Q: What does DFT-PBEsol give for a (001) film of Au3In (about 10 Å thick, with Sb for the outermost In)?
A: The vacuum work function is 4.66 eV.

Task: estimate the revTPSS result for a (110)-oriented K2Pd3Te4 surface (Fmmm, #69) (thickness t = 11.4 Å) (remark: doubtful).
Answer: vacuum work function 4.21 eV

Task: estimate the HISS result for a (11-20)-oriented TiMoC surface (R3m, #160) (thickness t = 4.5 Å).
Answer: vacuum work function 3.47 eV

Q: What does DFT-PBEsol give for a (001)-oriented MgHf2S4 surface (C2/m, #12) (thickness t = 11.0 Å)?
A: The vacuum work function is 4.92 eV.

Q: What does DFT-r2SCAN give for a (11-20)-oriented CoCu3 surface (P-6m2, #187) (thickness t = 3.7 Å)?
A: The vacuum work function is 4.45 eV.

Q: What does HSEsol+SOC give for a (11-20)-oriented CsPtF6 surface (R-3m, #166) (thickness t = 4.0 Å)?
A: The vacuum work function is 8.31 eV.

Task: estimate the DFT-HSE06 result for a (001)-oriented RuRh2Pt6 surface (C2/m, #12) (thickness t = 7.8 Å).
Answer: vacuum work function 4.64 eV

Task: estimate the DFT-PBEsol result for a (11-20)-oriented Ru3Pt2Ni surface (P3m1, #156) (thickness t = 4.1 Å).
Answer: vacuum work function 4.95 eV